Simulation summary

With DFT (r2SCAN), we obtain for a hydroxyl's H at interstitial H (charge -1; with two electrons trapped on metals) in amorphous Ga-Zn oxide (Ga:Zn = 5:1) (remark: such values missed their lab check, which had only other elements; a learned potential made the glass; some sites may ionize in a larger cell; some sites aren't minima in HSE06; most sites include a lasting rearrangement of the glass) a mean magnitude of the ²H quadrupolar coupling constant C_Q over the 7 sites whose O is bonded to 1 Ga and 1 Zn of 0.276 MHz.